Computed values

Task: estimate the RPBE//rev-vdW-DF2 result for MoO2F2* → MoO2F* + F* on Mo(110) precovered with 23.2 B/nm² (in-plane cell area 1.12 nm²).
Answer: transition-state energy referenced to the vapour-phase reactant 0.65 eV

Task: estimate the optB88-vdW//rev-vdW-DF2 result for SiH3OC(CH3)(CHC(CH3)(O))* → acac* + SiH3* on Ru(0001) (acac: acetylacetonate) (remark: the same calculation in rev-vdW-DF2 missed its lab check; it probably has a faster way to split; only an estimate, as no saddle converged; a reactant or product has no intact minimum).
Answer: transition-state energy referenced to the vapour-phase reactant -2.95 eV